Calculated properties

The (001) surface of Sr3SnSeS3 [Cm] was studied in r2SCAN meta-GGA, where its surface energy per unit area equals 0.4 J m-2.

Within r2SCAN meta-GGA, a (201) slab of Cu₁₁NiGe₃Sb [P2₁/m] (non-spin-polarized) is found to have a surface energy per unit area of 1.0 J m-2.

Within r²SCAN+rVV10, a (11-22) slab of Mn₃V₂As₃ [P6₃/mcm] is found to have a surface energy per unit area of 1.0 J m-2.

A (10-14) slab of TbCsS₂ [R-3m] was studied in r²SCAN+rVV10, where its surface energy per unit area equals 0.5 J m-2.

Within DFT (PBEsol), a (102) slab of Sn₂OsCoNb₂ [I-42d] (non-spin-polarized) is found to have a surface energy per unit area of 2.1 J m-2.

A (10-11) slab of WHfC₂ [P6₃/mmc] was studied in r2SCAN meta-GGA, where its surface energy per unit area equals 3.0 J m-2.

Within r2SCAN meta-GGA, the (100) surface of AcRu2Ge2 [P4/nmm] is found to have a surface energy per unit area of 1.4 J m-2.

A (01-12) slab of SnLa₂CaO₆ [R-3] was studied in r2SCAN meta-GGA, where its surface energy per unit area equals 1.2 J m-2.

A (121) slab of GdPb₁₁SbTe₁₇ [P1] was studied in r²SCAN+rVV10 (remark: perhaps lowered by a distortion), where its surface energy per unit area equals 0.4 J m-2.

A (112) slab of MgLaBaSbO₆ [Pc] was studied in r2SCAN meta-GGA, where its surface energy per unit area equals 1.3 J m-2.

A (010) slab of Sn₆PdPr₂ [Cmmm] was studied in r2SCAN meta-GGA, where its surface energy per unit area equals 0.8 J m-2.

Within DFT (PBEsol), a (010) slab of SnCa [Cmcm] is found to have a surface energy per unit area of 0.5 J m-2.